## sulvanite Cu3NbS4 (P-43m), start: r²SCAN, carriers: holes
G0W0@r²SCAN, with spin-orbit coupling where it matters, averaged at 300 K, over all directions results
mean hole mass by G0W0: 1.04 mₑ

## ordered GaTe0.5Se0.5 (P63mc), start: r²SCAN, carriers: holes
G0W0@r²SCAN, with spin-orbit coupling where it matters, averaged at 300 K, over all directions results
mean hole mass by G0W0: 0.26 mₑ

## In2AlP3 (Imm2), start: r²SCAN, carriers: holes
G0W0@r²SCAN, with spin-orbit coupling where it matters, averaged at 300 K, over all directions results
mean hole mass by G0W0: 0.45 mₑ